Calculated properties

## BiSbSeTe₂ (R3̄m, #166)
r2SCAN+rVV10 results
remark: without LO-TO splitting
highest optical phonon frequency at Γ: 180 1/cm

## Ta2Sn2S7Se (P3m1)
HSE06+D3(BJ) results
remark: without LO-TO splitting
highest optical phonon frequency at Γ: 406 1/cm

## PtNbSi (P6₃mc, #186)
PET-OMat-S (machine-learned potential) results
remark: without LO-TO splitting
highest optical phonon frequency at Γ: 304 1/cm

## Cu₂Ca (Imma, #74), cell parameters taken from CaAu₂
GGA-PBEsol results
remark: without LO-TO splitting
highest optical phonon frequency at Γ: 184 1/cm

## enargite Cu₃AsS₄, ε_biax = +1% in the (100) plane
r²SCAN results
remark: without LO-TO splitting
highest optical phonon frequency at Γ: 342 1/cm

## NiCr₂ (Fd3̄m, #227)
PET-OMat-S (machine-learned potential) results
remark: without LO-TO splitting
highest optical phonon frequency at Γ: 317 1/cm

## rhombohedral graphite (C) (R3̄m, #166), uniaxial [112̄0] strain of -2%
r2SCAN+rVV10 results
remark: without LO-TO splitting
highest optical phonon frequency at Γ: 1655 1/cm
experimental value: unstrained C (diamond, Fd-3m): highest zone-centre phonon = 1332 cm⁻¹ (single crystal, Raman)

## Ga₂Ca₃O₆ (I4/mmm, #139)
MACE-MPA-0 (machine-learned potential) results
remark: without LO-TO splitting
highest optical phonon frequency at Γ: 666 1/cm